First-principles data

* OSn [Pmn2₁, #31]: PBE+D3(BJ) static dielectric constant κ 15 [experiment: OSn (tP4, P4/nmm): static permittivity = 9.72]
* GaAlP2 [P3m1], -2% uniaxial strain along [11-20]: GGA-PBEsol static dielectric constant κ 11
* InGa3AlP5 [R3m], +1.5% biaxial strain in the (0001) plane: r²SCAN static dielectric constant κ 12
* 2H-CuO₂Sc [P6₃/mmc, #194]: GGA-PBE static dielectric constant κ 14
* B3PAsSb [P3m1]: GGA-PBEsol static dielectric constant κ 11
* HfS₂Se₂Sn [P3m1, #156], +3% isotropic strain within the (0001) plane: PBE+D3(BJ) static dielectric constant κ 27
* Zn2SSe [P3m1], +4.5% biaxial strain in the (0001) plane, other dimensions held: GGA-PBEsol (remark: doubtful) static dielectric constant κ 11
* anatase-type ZrO2 [I41/amd]: GGA-PBEsol static dielectric constant κ 16 [experiment: ZrO2 (phase not stated): static permittivity = 25 (gate dielectric)]
* AlN₂Sc [R3̄m, #166]: GGA-PBEsol static dielectric constant κ 31
* AlO₃Y [Imma, #74]: GGA-PBEsol static dielectric constant κ 23 [experiment: AlO3Y (orthorhombic, Pnma): static permittivity = 16 (at 1 MHz)]
* wurtzite AlN [P63mc], +3% biaxial strain in the (0001) plane, other dimensions held: r2SCAN+D4 static dielectric constant κ 9 [experiment: unstrained AlN (wurtzite, P63mc): static permittivity = 8.8]
* CdGa₄O₈Zn [F4̄3m, #216]: GGA-PBEsol static dielectric constant κ 12
* Mg₂O₃Zn [P3̄m1, #164], +1% isotropic strain within the (112̄0) plane: GGA-PBEsol static dielectric constant κ 15
* Mg₂O₆SiTi [Cm, #8]: GGA-PBEsol static dielectric constant κ 9
* La₂MgS₄ [Fd3̄m, #227]: GGA-PBEsol static dielectric constant κ 15
* w-BN [P6₃mc, #186], 8 GPa: GGA-PBE static dielectric constant κ 7 [experiment: BN (hexagonal, P63/mmc) at ambient pressure: static permittivity = 4 (ceramic, 298 K, at 1 MHz)]